Simulation summary

PET-OMat-S (machine-learned potential) predicts that NiIrCoTa (Pmmm) (remark: without LO-TO splitting) has a highest Γ-point phonon frequency of 242 1/cm. SOGGA gives Ge$_3$Sn$_2$SeTe$_4$ (Imm2) ((001) in-plane biaxial strain of +1%) a ΔE vs. the undeformed cell of 1.771 meV/atom and a mean in-plane stress (negative in compression) of 1.104 GPa. r2SCAN+rVV10 predicts that calcite-type FeBO$_3$ (+2% axial strain in the [0001] direction) has a net magnetic moment μ of 0.0 Bohr magnetons per atom. hybrid DFT (HSE06) predicts that SnTl$_2$SeTe (P2$_1$/m) has a reflectance R at λ = 589 nm of 43.19 %, a RI at 589 nm of 4.303, an extinction coefficient at 589 nm of 1.476, a RI at 193 nm of 1.066 and an extinction coefficient at 193 nm of 1.805.